r2SCAN+rVV10 run on cubic Sm3Au3Bi4 (space group I-43d) finished: B/G = 1.99, longitudinal elastic wave velocity (v_l) = 3.35 km s⁻¹, transverse sound velocity = 1.84 km s⁻¹, average speed of sound = 2.05 km s⁻¹, Debye characteristic temperature = 206 K, minimum lattice contribution to the thermal conductivity = 0.45 W/m-K
r2SCAN run on tetragonal Pt5InTe (space group P4/mmm) (remark: metallic, and in good metals electrons carry most of the heat) finished: B/G = 4.14, longitudinal elastic wave velocity (v_l) = 3.79 km s⁻¹, transverse sound velocity = 1.62 km s⁻¹, average speed of sound = 1.83 km s⁻¹, Debye characteristic temperature = 209 K, minimum lattice contribution to the thermal conductivity = 0.58 W/m-K
r2SCAN run on tetragonal Mg2RhGa8 (space group P4/mmm) (remark: metallic, and in good metals electrons carry most of the heat) finished: B/G = 3.55, longitudinal elastic wave velocity (v_l) = 3.97 km s⁻¹, transverse sound velocity = 1.80 km s⁻¹, average speed of sound = 2.02 km s⁻¹, Debye characteristic temperature = 233 K, minimum lattice contribution to the thermal conductivity = 0.63 W/m-K
r2SCAN run on YbCu2Si2 (space group I4/mmm) (remark: metallic, and in good metals electrons carry most of the heat) finished: B/G = 1.62, longitudinal elastic wave velocity (v_l) = 5.14 km s⁻¹, transverse sound velocity = 2.99 km s⁻¹, average speed of sound = 3.32 km s⁻¹, Debye characteristic temperature = 396 K, minimum lattice contribution to the thermal conductivity = 1.0 W/m-K [experiment: Debye temperature 334 K (polycrystal, calorimetric, from T^3 term at 10-14 K, including 4f electronic contribution, low-temperature specific heat)]